DFT (r2SCAN) gives the Zr2Hf3N4(001) surface (C2/m) a specific surface energy of 2.24 J/m².
r²SCAN+rVV10 predicts that the Ga38As33(10-10) surface (P31m) has a specific surface energy of 0.74 J/m².
r²SCAN+rVV10 predicts that the Cd2HgF6(2-1-14) surface (P3_112) has a specific surface energy of 0.76 J/m².
DFT (r2SCAN) gives the ZnPt2Ti(211) surface (P4/mmm) a specific surface energy of 1.55 J/m².
DFT (r2SCAN) gives the Ag2CeO3(100) surface (C2/m) a specific surface energy of 0.47 J/m².
DFT (r2SCAN) gives the Ir3Rh2NiTa2(111) surface (P-4m2) (spin-restricted) a specific surface energy of 3.00 J/m².
DFT (r2SCAN) predicts that the Re2Ti5O14(010) surface (P2_1/c) has a specific surface energy of 1.24 J/m².
r²SCAN+rVV10 predicts that the (100) surface of Zn5In2Sn5N12 (Cm) has a specific surface energy of 1.67 J/m².
DFT (r2SCAN) predicts that the (110) surface of AlPa2TaN6 (P21/c) has a specific surface energy of 1.61 J/m².
DFT (r2SCAN) gives the Zr2RhN2Se2(10-14) surface (R-3m) a specific surface energy of 0.66 J/m².
DFT (r2SCAN) gives the GaCo3FeTi2Ge(01-12) surface (P3m1) a specific surface energy of 1.97 J/m².
DFT (r2SCAN) gives the AlTi3GeSi4(133) surface (Cmc2_1) a specific surface energy of 1.62 J/m².
DFT (r2SCAN) gives the PbSb2O6-type calcium metaantimonate(0001) surface (remark: may be polar) a specific surface energy of 2.23 J/m².
DFT (r2SCAN) predicts that the NbHfO3N(11-1) surface (P2_1) has a specific surface energy of 1.42 J/m².
DFT (r2SCAN) gives the (10-13) surface of Pt3In2 (P63/mmc) a specific surface energy of 1.31 J/m².
DFT (r2SCAN) gives the (11-23) surface of Cu2CdGe3S8 (R-3m) a specific surface energy of 0.33 J/m².
r²SCAN+U gives the cuprous oxide(106) surface (Aem2) (remark: may be polar) a specific surface energy of 0.84 J/m².
DFT (r2SCAN) gives the Sn3Ga16Zn5SbAs23(10-1) surface (P1) a specific surface energy of 0.83 J/m².
r²SCAN+rVV10 predicts that the thallium tetrachlorozincate(011) surface (Pnma) has a specific surface energy of 0.23 J/m².
DFT (r2SCAN) predicts that the Ga4CuLi3Si8O24(100) surface (P1) has a specific surface energy of 1.04 J/m².
DFT (r2SCAN) predicts that the Sn3Be2Se3S3Cl4(100) surface (P-1) has a specific surface energy of 0.17 J/m².
DFT (r2SCAN) gives the Na6Sn2B4O16S(110) surface (Fd-3) (remark: may be polar) a specific surface energy of 1.27 J/m².
DFT (r2SCAN) predicts that the Sc7LuLa8SbAsSe12S8Br2(100) surface (P1) has a specific surface energy of 0.69 J/m².
DFT (r2SCAN) gives the Ba25Ra7O32(21-31) surface (R-3m) a specific surface energy of 0.57 J/m².
DFT (r2SCAN) gives the Ir2B(102) surface (P2_1/m) a specific surface energy of 2.53 J/m².
DFT-PBEsol predicts that the Zr2Sc2MgN5(112) surface (I4/mmm) has a specific surface energy of 1.74 J/m².
r²SCAN+rVV10 predicts that the ordered Hg0.4Cd0.6Se0.2S0.8(100) surface (I-4m2) has a specific surface energy of 0.47 J/m².
DFT (r2SCAN) gives the Ag6Ba12Na(111) surface (Im-3) a specific surface energy of 0.39 J/m².
DFT (r2SCAN) predicts that the ReW3Zr2(01-12) surface (R-3m) has a specific surface energy of 3.35 J/m².
DFT (r2SCAN) gives the (10-10) surface of Pd3AgSn4 (P63/mmc) a specific surface energy of 0.92 J/m².
DFT (r2SCAN) gives the OsHf16Zn15O48(10-11) surface (R3) (remark: may be polar) a specific surface energy of 1.75 J/m².
DFT (r2SCAN) gives the (120) surface of SrGdO2F (Pnma) a specific surface energy of 1.01 J/m².